monoclinic HfO2, Sn–vacancy defect pair (Sn_Hf–v_O), O site in a shell of 3 Hf, mean radius 2.08 Å, charge states +1 and 0 with net moments of 1 μB and 0 μB respectively / HISS (remark: one charge is never the lowest (negative U); the host also self-traps holes; such values missed their lab check) / vertical emission energy for radiative capture of a hole by the defect in charge state 0: 1.90 eV / vertical photoionization energy for hole emission from charge state +1: 4.88 eV